DFT results

hexagonal VN [P-6m2, #187], silicon on the vanadium site (Si(V)), rich limits set by the pure elements or spontaneous vacancies, ignoring other compounds | RPBE on r2SCAN geometries (remark: not checked against measurements) | solution energy of Si under V-rich conditions, relative to bulk Si 3.67 eV | solution energy of Si under N-rich conditions, relative to bulk Si 1.72 eV